Simulation summary

MACE-MPA-0 (machine-learned potential) gives a neutral Ga-on-Zn antisite in Ir2ZnGa in P4/mmm (32-atom cell, from the pure elements) a defect formation energy of -0.6 eV.
SevenNet-l3i5+D3(BJ) (machine-learned potential) gives a neutral zinc-site vacancy (VZn) in Cu₂ZnI₄ in #111 (28-atom cell, from the pure elements) a defect formation energy of 1.5 eV.
MS-B86bl predicts that neutral tellurium on the palladium site (TePd) (next to 2 Sb and 4 Te) in Pd₂SbTe₃ in #147 (36-atom cell, from the pure elements) (remark: doubtful: it includes the strain energy of another functional's geometry) has a defect formation energy of 1.5 eV.
PBEsol gives a neutral carbon-site vacancy (VC) (5-fold site) in Ti₄Zr₂C₅ in #166 (33-atom cell, from the pure elements) a defect formation energy of 2.1 eV.
r2SCAN gives a neutral nitrogen-site vacancy (VN) (site 1 of 6) in TiTa₃W₂N₆ in #156 (48-atom cell, from the pure elements) a defect formation energy of 4.5 eV.
HSE06 predicts that a neutral niobium-site vacancy (VNb) (site 1 of 4) in TaNb₇P₈ in #35 (32-atom cell, from the pure elements) (remark: doubtful: it includes the strain energy of another functional's geometry) has a defect formation energy of 5.4 eV.
r2SCAN predicts that neutral sulfur on the mercury site (SHg) in HgZn₂S₂Te in #156 (24-atom cell, from the pure elements) has a defect formation energy of 2.3 eV.
LDA predicts that neutral calcium on the bismuth site (CaBi) in Ca₅Si₂Bi in #69 (32-atom cell, from the pure elements) (remark: doubtful: it includes the strain energy of another functional's geometry) has a defect formation energy of 4.2 eV.